C$_{12}$H$_{14}$N$_8$S$_2$ (space group C2/c) by r²SCAN+rVV10 → valence-band hole effective mass at an angle of 6° to c 2.6 m₀, b-axis hole effective mass 3.5 m₀, m$_h$ at 6° to the (100) plane normal 30 m₀